Q: What does DD-PBE0 on HSE06 geometries give for a nearest-neighbor V_O–Y_Hf pair in monoclinic HfO2 (P21/c, monoclinic) (charge 0, spin 1/2, on the O site with 3 Hf at a mean 2.08 Å, about C1 symmetry, nucleus: Y with 6 O at 2.14 to 2.29 Å, part of the defect, 4.03 Å from the atom with the most spin)?
A: The ∫(ρ↑ − ρ↓) dV over the atom's Voronoi cell is 0.162 electrons.

Task: estimate the binary-encounter-Bethe (BEB) theory on Hartree-Fock orbitals with an ωB97M-V threshold result for gaseous nBuNH2 (name: butylamine).
Answer: peak total electron-impact ionisation cross-section 13.2 Å²

Q: What does LDA give for wurtzite Al0.75Sc0.25N doped with 16.7% La on the cation sites ((0001) monodomain film, in-plane biaxial strain -1%, a single quasi-random Al28Sc12La8N48 configuration) (remark: not checked against measurements)?
A: The elastic stiffness constant C11 is 217 GPa, the elastic stiffness constant C12 is 137 GPa, the elastic stiffness constant C13 is 124 GPa, the elastic stiffness constant C33 is 221 GPa and the elastic stiffness constant C44 is 56 GPa.

Q: What does transition-state theory on r2SCAN+rVV10 give for the reaction aniline → C6H6N* + H* (by C-H scission) on bare Rh(111) surface (lateral cell area 0.99 nm², under 10 Pa of gas) (remark: this method missed its lab check on sticking probabilities; r2SCAN+rVV10's magnetism here may be an artefact; with estimated vibrations)?
A: The log10 of the forward prefactor in s⁻¹ at 250 °C, with the adsorbed state as the initial state is 13.9 and the log10 of the rate constant from the adsorbed state in s⁻¹ at 250 °C is 3.6.